| Crystal | Space group | Method | Result |
|---|---|---|---|
| SrPt$_{2}$SnSb | P4/nmm | r2SCAN meta-GGA | average QTAIM charge of Sr 1.44 e; average QTAIM charge of Pt -1.16 e; average QTAIM charge of Sn 0.53 e; average QTAIM charge of Sb 0.34 e |
| FeAlAm$_{3}$S$_{7}$ | P6$_{3}$ | r2SCAN meta-GGA | average QTAIM charge of Fe 1.21 e; average QTAIM charge of Al 2.35 e; average QTAIM charge of Am 1.76 e; average QTAIM charge of S -1.26 e |